Calculated properties

aqueous cleavage of the Ge-N bond of Ge(OH)3-NHGeH3 (a cluster model of germanium oxynitride) by F⁻, 3 further explicit waters, etchant at 1 mol/L, associative path by ωB97M-V/SMD//B3LYP-D4 (remark: this method missed its lab check) → gas-phase electronic term ΔE‡_gas of the Gibbs energy of activation at 25 °C -88.7 kJ/mol, continuum solvation contribution to ΔG‡ at 25 °C 58.8 kJ/mol, ΔZPVE term in ΔG‡ (25 °C) 10.0 kJ/mol, thermal enthalpy term in the activation free energy at 25 °C -9.2 kJ/mol, entropic component of the activation free energy (−TΔS, 25 °C) 77.7 kJ/mol
aqueous cleavage of the Ti-N bond of Ti(NH2)3-NHTi(NH2)3 (a cluster model of a nitrogen-rich nitride of Ti) by H3PO4, 3 further explicit waters, etchant at 1 mol/L, a path on which the metal first binds the new group by ωB97M-V/SMD//B3LYP-D4 (remark: this method missed its lab check; rough, as its top isn't a saddle; the metal has fewer neighbors than in many solids, so may react far more easily than its film; the metal may hold too few waters; ωB97M-V's barriers on metals are below measured ones; forms with a further bridge, which can be much lower, were left out) → gas-phase electronic term ΔE‡_gas of the Gibbs energy of activation at 25 °C 134.5 kJ/mol, continuum solvation contribution to ΔG‡ at 25 °C -74.5 kJ/mol, ΔZPVE term in ΔG‡ (25 °C) -6.1 kJ/mol, thermal enthalpy term in the activation free energy at 25 °C 0.1 kJ/mol, entropic component of the activation free energy (−TΔS, 25 °C) -0.8 kJ/mol
Si-N bond scission by aqueous H$_3$PO$_4$ in Si(NHSiH$_3$)$_2$(NH$_2$)-NH$_2$ (a model cluster for Si3N4), 3 further explicit waters, etchant at 1 mol/L, associative path by ωB97M-V/SMD//B3LYP-D4 (remark: this method missed its lab check; ωB97M-V's Si-N barriers are far below those from measured etch rates) → gas-phase electronic term ΔE‡_gas of the Gibbs energy of activation at 25 °C 36.9 kJ/mol, continuum solvation contribution to ΔG‡ at 25 °C -24.4 kJ/mol, ΔZPVE term in ΔG‡ (25 °C) 2.6 kJ/mol, thermal enthalpy term in the activation free energy at 25 °C -2.4 kJ/mol, entropic component of the activation free energy (−TΔS, 25 °C) 5.5 kJ/mol
Ga–N bond-breaking reaction with two HF in aqueous etching of GaN, modeled by the Ga(OH)$_2$(H$_2$O)-NHGa(OH)$_2$(H$_2$O) cluster, 3 further explicit waters, etchant at 1 mol/L, its parts already together, a path on which the metal first binds the new group by ωB97M-V/SMD//B3LYP-D4 (remark: this method missed its lab check; rough, as its top isn't a saddle; the metal has fewer neighbors than in many solids, so may react far more easily than its film; the metal may hold too few waters; ωB97M-V's barriers on metals are below measured ones; forms with a further bridge, which can be much lower, were left out) → gas-phase electronic term ΔE‡_gas of the Gibbs energy of activation at 25 °C 111.4 kJ/mol, continuum solvation contribution to ΔG‡ at 25 °C -22.5 kJ/mol, ΔZPVE term in ΔG‡ (25 °C) -14.8 kJ/mol, thermal enthalpy term in the activation free energy at 25 °C 2.0 kJ/mol, entropic component of the activation free energy (−TΔS, 25 °C) -6.2 kJ/mol